DFT results

PBEsol + Boltzmann transport with a constant mean free path predicts that SrNi12B6 (R-3m) (r2SCAN structure) (remark: not checked against measurements) has a [ρ(B) − ρ(0)]/ρ(0) (orbital, B ⊥ J, mean of three axes, Bλ = 100 T nm) of 2.3 %, a [ρ(B) − ρ(0)]/ρ(0) (orbital, B ⊥ J, mean of three axes, Bλ = 1000 T nm) of 47 %, a longitudinal orbital MR (three-axis average, field × mean free path = 100 T nm) of 1.1 % and a longitudinal orbital MR (three-axis average, field × mean free path = 1000 T nm) of 21 %.
transition-state theory on PBE0-D3(BJ) predicts that the gas-phase reaction Pd(iPr-amd)2 + H2O → Pd(OH)(iPr-amd) + HiPr-amd (iPr-amd: N,N'-diisopropylacetamidinato) (remark: not checked against measurements; the saddle lies below the separated products; the barrier from the reactants' complex may be much higher) has a base-10 logarithm of the per-molecule reaction rate in s⁻¹ at 200 °C and p(co-reactant) = 100 Pa of -1.8, a base-10 logarithm of the per-molecule reaction rate in s⁻¹ at 300 °C and p(co-reactant) = 100 Pa of -0.7 and a base-10 logarithm of the per-molecule reaction rate in s⁻¹ at 400 °C and p(co-reactant) = 100 Pa of -0.3.